{"compound": "Y2MgSi2", "space_group": "P4/mbm", "method": "r2SCAN", "E_f [eV per atom]": -0.79}
{"compound": "TiNb₄In", "space_group": "Cmmm", "system": "(151) surface", "method": "r2SCAN", "work function φ [eV]": 4.16}
{"compound": "BaCuP", "space_group": "P6₃/mmc", "method": "r2SCAN", "volume [Å³ per atom]": 23.3}
{"compound": "Mg₃TeO₆ (magnesium orthotellurate)", "space_group": "R-3", "system": "(01-12) surface", "method": "r2SCAN", "surface energy σ [J/m^2]": 1.35}